Simulation summary

- β-Ga2O3 in C2/m, N on O's site next to a vacancy of Ga, on the Ga site with 4 O neighbours at a mean 1.84 Å and the O site with 3 Ga neighbours at a mean 1.91 Å, net spin 1 μB at charge +3 and 0 μB at charge +2, in a metastable form at charge +2: HSE06 + one-dimensional multiphonon theory (remark: one charge is never the lowest (negative U); the same atoms are lower as another defect; it has rearranged away from the named sites; near or past the s-wave limit, so it only shows fast capture; such values missed their lab check badly, and real capture can be far faster) direct multiphonon electron capture cross-section at 300 K, charge state +3 8.6e-13 cm², direct multiphonon electron capture cross-section at 150 K, charge state +3 1.5e-12 cm², direct multiphonon electron capture cross-section at 450 K, charge state +3 6.3e-13 cm², electron capture coefficient C$_{n}$ at 300 K by direct multiphonon capture, initial charge state +3 1.9e-05 cm³/s, E$_{σ}$ for electron capture near 300 K, initial charge state q = +3 -0.02 eV
- anatase (TiO$_{2}$), Mg$_{Ti}$ center, net magnetization 1 μB (q = +1), 0 μB (q = 0): r2SCAN + one-dimensional multiphonon theory with HSE06 coupling (remark: the same atoms are lower as another defect; the host also self-traps holes; from an extrapolated curve; such values missed their lab check badly, and real capture can be far faster) direct multiphonon-emission cross section for valence-band hole capture at 300 K, q = 0 2.9e-17 cm²